Simulation summary

Formula & Space group & Method & Result \\
\hline
hexagonal B$_6$CrTi$_2$ & P6/mmm & r²SCAN & interband contribution to ε$_2$ at 0.5 eV 61; interband contribution to ε$_2$ at 0.75 eV 48; interband contribution to ε$_2$ at 1 eV 33; interband contribution to ε$_2$ at 1.25 eV 31; interband contribution to ε$_2$ at 1.5 eV 34; interband contribution to ε$_2$ at 2 eV 20 \\
tetragonal CaGaInSc & P4mm & r²SCAN & interband contribution to ε$_2$ at 3 eV 12; interband contribution to ε$_2$ at 5 eV 6.4 \\
Ta2W3Mo2 & R-3m & r²SCAN & interband contribution to ε$_2$ at 3 eV 21; interband contribution to ε$_2$ at 5 eV 21 \\
hexagonal Cu$_2$YZn$_3$ & P6/mmm & r²SCAN & interband contribution to ε$_2$ at 3 eV 8.8; interband contribution to ε$_2$ at 5 eV 7.8 \\
orthorhombic Ge$_5$Y$_2$ & Pmmn & r²SCAN & interband contribution to ε$_2$ at 3 eV 11; interband contribution to ε$_2$ at 5 eV 9.6 \\
tetragonal Ge$_2$SbTi$_5$ & I4/mcm & r²SCAN & interband contribution to ε$_2$ at 3 eV 12; interband contribution to ε$_2$ at 5 eV 9.9 \\
monoclinic Ag$_2$Se$_4$SnY & P2/m & r²SCAN & interband contribution to ε$_2$ at 0.5 eV 0.06; interband contribution to ε$_2$ at 0.75 eV 1.4; interband contribution to ε$_2$ at 1 eV 2.4; interband contribution to ε$_2$ at 1.25 eV 2.6; interband contribution to ε$_2$ at 1.5 eV 3.9; interband contribution to ε$_2$ at 2 eV 7.0 \\
orthorhombic Au$_3$La$_4$Pd & Pmm2 & r²SCAN & interband contribution to ε$_2$ at 0.5 eV 63; interband contribution to ε$_2$ at 0.75 eV 41; interband contribution to ε$_2$ at 1 eV 29; interband contribution to ε$_2$ at 1.25 eV 24; interband contribution to ε$_2$ at 1.5 eV 19; interband contribution to ε$_2$ at 2 eV 11 \\